{"compound": "otherwise H-covered Si(110)", "system": "reaction Ge2H6(g) → GeH3* + GeH3* (dissociative adsorption; GeH3 goes to the Si atom and GeH3 to the Ge atom) at two bonded surface atoms (bare Si and bare Ge), 1.25 nm² cell", "method": "rev-vdW-DF2//r2SCAN+rVV10", "remark": "not checked against measurements", "adsorption energy of the reactant before it reacts (negative values mean binding) [eV]": -0.48, "energy change from the separated reactants to the product, at the best site located [eV]": -1.98}
{"compound": "otherwise H-covered Si(001)-2×1", "system": "reaction GeH3CH3(g) → GeH2CH3* + H* (dissociative adsorption) at the two atoms of one dimer (bare Si and bare Si), 2.36 nm² cell", "method": "HSE06-D3(BJ)//r2SCAN+rVV10 with a CCSD(T) cluster correction", "remark": "not checked against measurements", "adsorption energy of the reactant before it reacts (negative values mean binding) [eV]": -0.45, "ΔE_rxn from the separated reactants to the product [eV]": -2.59}
{"compound": "SiO2 (amorphous, F coverage 4.1 nm⁻²)", "system": "etch step (*O)2SiF2 + CHF3(g) → (*O)SiF3 + *OCHF2 (CHF3 breaking the Si-O back bond), site: Si, initial bonds: F 1.56 Å, F 1.58 Å, O 1.60 Å, O 1.61 Å, bond broken: 1.61 Å, cell area: 1.45 nm²", "method": "r2SCAN+rVV10", "remark": "not checked against measurements; one patch of a glass that a learned potential made; one site of one small amorphous model; the surface is metastable, as it has a lower form", "ΔE_ads prior to reaction (< 0 when bound) [eV]": -0.38, "reaction energy ΔE_r (product relative to isolated reactants) [eV]": -0.17}